Q: What does r2SCAN on r2SCAN+rVV10 geometries give for a surface In atom (bonded to 6 O; 1.1 Å below the surface's top heavy atom; one of 3 alike) of clean In2O3(111) (bixbyite, space group Ia-3)?
A: The ground-state Bader charge of In is 1.92 e and the In Bader charge (core-hole state, incl. hole charge) is 2.35 e.